Computed values

At the r2SCAN level, Zr2Ag3PdSn2 (Pn-3m) (remark: doubtful: the cell and its end members may not have kept one structure) shows an energy of mixing from ZrPd2Sn and ZrAg2Sn in the Fm-3m structure of -7.275 meV/atom.